HCl-modified AlN(0001) (6.0 HCl adsorbed per nm², top Al initially 75% OH-capped and 25% H2O-capped) (1.00 nm² cell) was studied in r²SCAN+rVV10 (remark: a rebuilt layer, which a real surface needn't reach; from a provisional projection; the polar slab has an unscreened field; the starting surface has a lower form), where its ⟨ICOHP⟩ of intact N–Al back bonds, before modification, surface N sites taking up 1 added H equals -5.70 eV and its final-state average ICOHP of the unbroken back bonds to Al of surface N atoms having 1 added H neighbours equals -6.01 eV.

A C atom (bonded to 3 C, and to Rh of the surface) of intact adsorbed Pt(MeCp)Me3 on bare Rh(111) slab (coverage 1.01 per nm²) was studied in r²SCAN+rVV10 (remark: partly dissociated, with a bond stretched by over 18%), where its min. C-C bond distance equals 1.50 angstrom, its longest C–C bond equals 1.52 angstrom, its bond length between adsorbate C and surface Rh equals 2.12 angstrom and its z − z(top heavy atom of the adsorbate-free surface) equals 2.2 angstrom.

H3O⁺-assisted Si–O bond cleavage by H3PO4 in the low-k organosilicate cluster model Si(CH3)(OH)2-OSiH3 in aqueous solution (3 further explicit waters, etchant at 1 mol/L, its parts already together, associative path) was studied in ωB97M-V/C-PCM//B3LYP-D4 (remark: this method missed its lab check), where its maximum Gibbs energy rise from the reactants or any minimum to a later transition state at 25 °C equals 95.2 kJ mol⁻¹ and its log10 of the Eyring rate constant per bond (s⁻¹) at 25 °C and 1 M preassociated etchant equals -3.9.

Interstitial P in Si2CN4 (Aea2) was studied in HSE06 hybrid DFT, where its nearest-neighbor P-N distance (charge state +3) equals 1.80 angstrom, its nearest-neighbor P-N distance (charge state +1) equals 1.75 angstrom, its nearest-neighbor P-C distance (charge state 0) equals 1.76 angstrom, its nearest-neighbor P-C distance (charge state -1) equals 1.80 angstrom, its nearest-neighbor P-C distance (charge state -2) equals 1.85 angstrom and its nearest-neighbor P-C distance (charge state -3) equals 1.87 angstrom.

An N atom (in C6H19N3OTa; bonded to 2 C and Ta; N-C 1.46 Å, N-Ta 1.98 Å; one of 2 alike) of the adsorbed product of the step O-Ta(NMe2)4* + H2O → O-Ta(NMe2)3(OH)* + HNMe2 (earlier: Ta(NMe2)5 binds at O-H and loses NMe2 as HNMe2) on α-cristobalite SiO2(101) with 4.9 single silanols per nm² (coverage 0.61 per nm²) was studied in PBEsol ΔSCF on r²SCAN+rVV10 geometries (remark: not checked against measurements; the product may have lower forms), where its N 1s core-level shift vs. N bonded to 2 C and Ta in gas-phase Ta(NMe2)5, averaged over 5 such atoms equals 1.12 eV.

Within optB88-vdW//rev-vdW-DF2, Al(CH2CHCH2)I2* dissociation to AlI2* + CH2CHCH2* on NiAl(100)-Al (remark: this method puts whole depositions too far uphill; an adsorbate has partly split) is found to have a surface reaction energy ΔE, each adsorbate in its own cell of -0.31 eV.

Within r²SCAN + one-dimensional multiphonon theory with HSE06 coupling, a vacancy of B in BN (F-43m) (net spin 2 μB at charge -1 and 1 μB at charge -2) (remark: the carrier changes its orbital on the way; from an extrapolated curve; other routes probably dominate; such values missed their lab check badly, and real capture can be far faster) is found to have a hole-capture cross section of the -2 charge state at 300 K, direct multiphonon process of 3.1e-22 cm².

Within B3LYP-D4/C-PCM, the third transition state in the aqueous cleavage of the Si-O bond of Si(OH)3-OB(OH)3⁻ (a cluster model of borosilicate glass) by HF with HCl (3 further explicit waters, etchant at 1 mol/L, its parts already together, associative path; at this point: H transfer) is found to have an internuclear distance of the scissile Si–O bond to the leaving group of 1.682 angstrom and an imaginary frequency (absolute value) of 638 1/cm.

The reaction Ge-Ge + H2S → Ge-SH + H-Ge of one molecule with one Ge-Ge bond in amorphous GeSe (at one 2.6 Å bond picked for a low transition state, with the attacked Ge bonded to 2 Se and 1 Ge, and the leaving Ge to 2 Se and 2 Ge at angles of 103°, 110° and 127° to the bond) was studied in r²SCAN on r²SCAN+rVV10 geometries (remark: not checked against measurements; a learned potential made the glass; includes a lasting rearrangement of the glass), where its insertion energy of the intact molecule from the gas phase to a site beside the bond in the empty glass equals 0.73 eV.

an As vacancy near the interface of Al2O3 on Ga-terminated GaAs(001) (7.6 Å into the GaAs from interface 1, the upper cation-terminated (001) face of GaAs against Al2O3, at a site bonded to 4 Ga) was studied in HSE06 hybrid DFT (remark: one site in one model; one charge is only metastable; this method missed its lab check), where its mass-weighted structural difference between the equilibrium geometries in charge states +3 and +1 equals 14.1 amu^½ Å.

Cu_{i}–Y_{Hf} in monoclinic HfO2 (P2_1/c, monoclinic) (charge -1, spin 1/2, about C1 symmetry, nucleus: Cu with 3 O at 1.94 to 2.19 Å and 4 Hf at 2.57 to 2.75 Å, part of the defect and with the most spin) was studied in HSE06 hybrid DFT (remark: transition-metal guests' couplings missed their lab check; this charge is never the stable one), where its Fermi contact contribution to the ⁶³Cu hyperfine coupling equals 2027 MHz and its ⁶³Cu anisotropic hyperfine constant b (A∥ = a + 2b) equals 40.5 MHz.

Within PBEsol on HSE06 geometries, vanadium (V, which isn't a vacancy) on Si's site next to interstitial H in 4H-SiC (P63mc) (4H polytype, charge +1, spin 1/2, on the quasi-cubic site of Si, about C1 symmetry) is found to have a spin population summed over all C atoms of 0.09 electrons, a spin population summed over all H atoms of 0.03 electrons, a spin population summed over all Si atoms of 0.08 electrons and a spin population summed over all V atoms of 0.80 electrons.

the gas-phase ligand exchange MoH2(EtCp)2 + Zn(C2H5)2 → MoH(C2H5)(EtCp)2 + ZnH(C2H5) was studied in PW6B95-D3(BJ)//ωB97X-D3(BJ) (remark: not checked against measurements), where its ΔH‡ (298 K, singlet path, vs. separated reactants) equals 173.8 kJ mol⁻¹.

Within r²SCAN ΔSCF on r²SCAN+rVV10 geometries, an N atom (bonded to O and Co) of intact adsorbed Co(CO)3(NO) on bare Ir(111) slab (coverage 0.98 per nm²) (remark: its lab check passed, but had no case like this; at best metastable, as a reacted form is lower) is found to have an EB(N 1s) (EF = 0, calibrated to one experimental line) of 400.42 eV.

A Ta atom (bonded to 5 Cl, and to Ge of the surface) of intact adsorbed TaCl5 on clean (100) surface of germanium with p(2×2) ordering of buckled dimers (coverage 0.78 per nm²) was studied in r²SCAN on r²SCAN+rVV10 geometries, where its net Bader charge of the tantalum atom in the ground state equals 2.28 e.

A Zn atom (bonded to 4 O; 3.32 Å from the defect) at an O vacancy holding one H (charge +1; as H on metal; the missing O was bonded to 1 Ga and 2 Zn; nearest metals Zn at 1.8 Å, Ga at 1.8 Å, Ga at 2.8 Å, Zn at 2.9 Å and Zn at 3.4 Å) in amorphous In-Ga-Zn oxide (In:Ga:Zn = 1:3:6) was studied in HSE06 on r²SCAN geometries (remark: such values missed their lab check; a learned potential made the glass), where its ⁶⁷Zn NQCC (C_Q) equals 18.4 MHz.